Computed values

molybdenum phosphide MoP in P-6m2, [0001]–[11-20] shear strain: +4.5% / PBEsol / room-temperature resistivity: 11 micro-ohm cm